DFT results

When Tl4Sn2SiO3(PO4)2 (P21, No. 4) is calculated with r²SCAN+rVV10, the heat of formation is -1.9 eV per atom.
We ran r²SCAN+rVV10 on CsGeICl2 (Cm, No. 8) and found that its calculated VBM–CBM gap is 1.1 eV.